Q: What does SevenNet-l3i5 (machine-learned potential) give for Sn3SiGe4 (Fmm2)?
A: The ΔE_mix vs. Pmma SnGe and Pmma SiGe is 25.61 meV atom⁻¹.